{"formula": "hydroxylated α-Al2O3(0001), with 15.3 bridging OH per nm², then modified (OH replaced by Cl: 0.7 per nm²)", "case": "recoil ejection of Cl from the surface, kick along the outward normal to the Cl atom, which has 1 Cl-Al bond to the surface and is outermost, 1.37 nm² cell at 0 K", "xc": "r2SCAN molecular dynamics", "remark": "not checked against measurements; it probably comes clear as an ion, and the cost of making it neutral is counted", "outward kinetic energy left to the Cl once it has escaped (estimated after a recoil of 6.358 eV) [eV]": 0.11}